Simulation summary

| Crystal | System | Method | Remark | Result |
|---|---|---|---|---|
| short-circuited metal-insulator-metal stack (metal: Mo(110), insulator: wurtzite Al0.67Sc0.33N(0001)) | 8 cation planes thick, ordered alloy with zigzag chains of the rarer cation, bcc Mo strained to fit the film, abrupt single-domain model, with W in place of the metal of the electrode's first plane at its top interface | TASK on r2SCAN+rVV10 geometries | not checked against measurements | difference in electron barrier height averaged over both contacts (upward minus downward polarisation) 0.08 eV |
| the aqueous cleavage of the Si-N bond of Si(NHSiH3)2(NH2)-NHSiH3 (a cluster model of silicon nitride) by H3PO4 with H3O⁺ | 3 further explicit waters, etchant at 1 mol/L, its parts already together, associative path | PBE0-D3(BJ)/SMD//B3LYP-D4 | this method missed its lab check | G_rel of the product complex (25 °C, reference: infinitely separated reactants) -81.4 kJ/mol |
| anti-aligned bilayer CdBr2 under interlayer sliding (initial stacking AbC AcB, final stacking AbC BaC) | sites lettered from the bottom, anions in capitals | LDA | the same calculation in r2SCAN+rVV10 missed its lab check | shear domain wall thickness in the FK model 2.95 nm |
| a shorted capacitor of wurtzite Al0.67Sc0.33N (0001) between Ti-ended TiN(111) electrodes | 8 cation planes thick, ordered alloy with zigzag chains of the rarer cation, rock-salt TiN strained to fit the film, abrupt single-domain model, with 1/3 N removed and 1/3 O added for each outermost cation at its top interface, polarized toward the top interface | LDA on r2SCAN+rVV10 geometries | not checked against measurements; the electrode is strained by up to 5.6% | top-interface n-type SBH change from its stoichiometric value -0.84 eV |
| reaction Cu(P(CH3)3)(Cp)* → Cu(cyclo[CCHCHCHCH])(P(CH3)3)* + H* on Al-terminated θ-CuAl2(001) precovered with 6.0 C2H5 per nm² | 1.83 nm² cell | harmonic transition-state theory on rev-vdW-DF2 | this method missed its lab check on clean surfaces' barriers; the barrier may be too high, as the path starts above the reactants' lowest state; the surface itself rearranges; the layer rearranges into a higher form than its reference, and a lower one may exist; the search may have missed a lower arrangement of the layer; may be too fast, as any rise to the separated fragments isn't counted | decadic logarithm of the reactive sticking coefficient at 300 °C in the absence of blocking by the layer -25.8 |
| isolated Ag adatom on Rh(111) under 3% biaxial compressive strain | - | transition-state theory on RPBE with PBEsol's prefactor | not checked against measurements; only a scale, as the barrier is under 3 kT | jump rate per path along the easiest diffusion direction at 25 °C 1.3e+11 s⁻¹; jump rate per path along the easiest diffusion direction at 100 °C 2.1e+11 s⁻¹; jump rate per path along the easiest diffusion direction at 250 °C 3.4e+11 s⁻¹; jump rate per path along the easiest diffusion direction at 400 °C 4.6e+11 s⁻¹ |
| clean β-Si3N4(0001) slab | C atom (in C6H14NSi; bonded to 2 H and C, and to Si of the surface; C-C 1.58 Å, C-surface Si 1.88 Å) of reacted SiH3(NiPr2) (split into C6H14NSi (on N and Si), H (on Si) and 2 × H (on N)), coverage 0.67 per nm² | r2SCAN ΔSCF on r2SCAN+rVV10 geometries | not checked against measurements; the surface is metastable, as it has a lower form; other products may be lower | C 1s binding energy minus that of C bonded to 3 H and C in gaseous SiH3(NiPr2) -0.63 eV; initial-state C 1s CLS vs. C with 3 H and one C as nearest neighbors in SiH3(NiPr2) vapor 1.08 eV; ΔBE_final-state(C 1s) vs. C bonded to 3 H and C in SiH3(NiPr2)(g) -1.71 eV |
| m-HfO2 | Sr–Ti complex (Sr_Hf–Ti_Hf), charge -2 | r2SCAN | - | mean QTAIM charge q(O) of 2 atoms 3.2 Å from the centre of the defect -1.29 e; q_Bader(O) for one atom 3.3 Å from the defect center -1.31 e; q_Bader(O) for one atom 3.5 Å from the defect center -1.34 e; mean QTAIM charge q(O) of 2 atoms 4.0 Å from the centre of the defect -1.35 e; q_Bader(Hf) for one atom 4.3 Å from the defect center 2.62 e; q_Bader(O) for one atom 4.3 Å from the defect center -1.35 e |